Calculated properties

Compound; Space group; Case; Theory; Ir Mössbauer isomer shift with respect to iridium metal [mm/s]
MnIr2Al8; Immm, No. 71; 193Ir Mössbauer spectrum; r2SCAN; 0.55